{"compound": "LuPt2Si(301) surface", "space_group": "No. 62", "method": "r²SCAN", "E_vac − EF [eV]": 4.3}